{"formula": "Co₂NiPd₃", "sg": "#8", "case": "Zn_Ni defect, 1-in-6 replacement", "xc": "HSE06 hybrid DFT", "remark": "doubtful: the cells may be in different spin or electronic states, so their differences needn't come from the stated change", "total spin moment per cell [μB]": 37.45, "maximum site-projected spin moment [μB]": 2.485}
{"formula": "tetragonal perovskite strontium hafnate", "case": "Ag_Sr defect, 1-in-6 replacement", "xc": "AM05", "remark": "doubtful: the moment doesn't fit the electron count, so bands are partly filled on this k-mesh", "total spin moment per cell [μB]": 0.900, "maximum site-projected spin moment [μB]": 0.139}
{"formula": "Pt₁₄TaV", "sg": "#123", "case": "neutral vanadium-on-platinum antisite defect (site 5 of 5), supercell of 32 atoms", "xc": "optPBE-vdW", "remark": "doubtful", "total spin moment per cell [μB]": 0.843}
{"formula": "Cl₄H₂O₂Rb₂Se", "sg": "#36", "case": "N_O defect (3-fold site), 1-in-8 replacement", "xc": "r2SCAN meta-GGA", "total spin moment per cell [μB]": 1}